Computed values

AlAs6Ga4In (space group P3) was studied in PBEsol, where its directionally averaged hole effective mass (harmonic mean) equals 0.080 m0.

Within PET-MAD-S 1.6 (machine-learned potential), a (100)-oriented surface of La4Se3Sn (space group I4/mmm) (9.2 Å film) is found to have a surface formation energy of 0.55 J m⁻².

Within r2SCAN+D3(BJ), an ultrathin sheet of InSiTe3 (space group P-31m) (1 layer) is found to have an electron band mass of 0.35 m0.

A (100)-oriented surface of AlCu2Ni (space group I-4m2) (7.2 Å film) was studied in MS-PBEl (remark: doubtful: it includes the strain energy of another functional's geometry), where its surface formation energy equals 1.87 J m⁻².

Within PBEsol, Hg replacing Ag (Hg(Ag)) (site 2 of 2) in Ag3O8PdSc3 (space group C2/m) (1 in 6) is found to have a calculated widest band gap in the vicinity of the Fermi level of 0.651 eV and a calculated HOMO-LUMO energy gap ΔE_HL of 0.000 eV.

Within r2SCAN, neutral Al on the As site (Al(As)) (site 1 of 6) in Al5As6In2Sb (space group Cm) (42-atom cell, from the pure elements) is found to have a formation enthalpy of 3.70 eV.

Ca2O5Te (space group C2/c) was studied in HSE06, where its calculated widest band gap in the vicinity of the Fermi level equals 4.199 eV and its calculated HOMO-LUMO energy gap ΔE_HL equals 4.199 eV.

ordered Mg0.5Hg0.5Se0.25Te0.75 (space group Pm) was studied in BLYP+D3, where its calculated band gap equals 0.74 eV.

Within GAM, vanadium replacing Si in orthorhombic silicon(IV) sulfide (1 in 12) is found to have a total magnetization of the cell of 0.999 μB and a maximum site-projected spin moment of 1.152 μB.

Within r2SCAN, the (010) surface of W3B (space group Cmcm) (9.2 Å film) is found to have a surface formation energy of 3.29 J m⁻².

A (100)-oriented surface of CaGePtSi2 (space group I4mm) (8.5 Å film) was studied in r2SCAN, where its surface formation energy equals 0.91 J m⁻².

Ca3Sn (space group P63/mmc) was studied in r2SCAN+SOC, where its DOS within ~0.4 eV of E_F equals 0.380 states/eV per atom.